Calculated properties

At the RPBE//rev-vdW-DF2 level, the reaction Mo(acac)* + O* → Mo(CH3C(O)CHC(CH2)O)* + OH* on Mo(111) (acac: acetylacetonate) shows an activation barrier from the separately adsorbed reactants of 0.70 eV. According to rev-vdW-DF2, cyclo[C(CHCH)CHCHCHCHCH]* + O* → cyclo[C(CHCH)CCHCHCHCH]* + OH* on Ru(10-15) (remark: this method missed its lab check) has an activation barrier from the separately adsorbed reactants of 1.66 eV. At the RPBE//rev-vdW-DF2 level, the CHC(CF3)O* + O* → CC(CF3)O* + OH* step on the (211) surface of Rh shows an activation barrier from the separately adsorbed reactants of 1.04 eV. According to optB88-vdW//rev-vdW-DF2, the reaction CH3CH2OH* + F* → CH3CH2O* + HF* on Ir(111) (remark: the same calculation in rev-vdW-DF2 missed its lab check; a lower minimum lies just before the saddle; the top lies below the separated reactants or products) has an activation barrier from the separately adsorbed reactants of 0.16 eV.